Calculated properties

thallium triiodide (TlI3) (Pnma), (010) face, t_film = 9.3 Å by DFT (PBEsol) → VBM depth below vacuum 5.92 eV
hafnium disulfide (HfS2) (R-3m), 2D sheet, 3-layer by r2SCAN+D3(BJ) → VBM depth below vacuum 6.68 eV
RbMgCrF6 (P312), (11-20) face, t_film = 10.5 Å by DFT (r2SCAN) → VBM depth below vacuum 6.66 eV
CsBeBr3 (Cmc2_1), (010) face, t_film = 14.2 Å by TM (remark: doubtful: the cells may differ in a second way, such as a distortion that only some of them made, so their differences needn't come from the stated change) → VBM depth below vacuum 6.42 eV
BiInSe3 (Pnma), (010) face, t_film = 6.1 Å by DFT (PBEsol) → VBM depth below vacuum 5.43 eV
rubidium tin trichloride (RbSnCl3) (Amm2), (010) face, t_film = 7.6 Å by MS0 (remark: doubtful: the cells may differ in a second way, such as a distortion that only some of them made, so their differences needn't come from the stated change) → VBM depth below vacuum 5.78 eV
ZrGeSeTe3 (Cmc21), sheet, 1 layer by rVV10 → VBM depth below vacuum 5.01 eV
chromium silicon telluride (CrSiTe3) (R-3), 2D sheet, number of layers: 1 by r2SCAN+D3(BJ) → VBM depth below vacuum 5.17 eV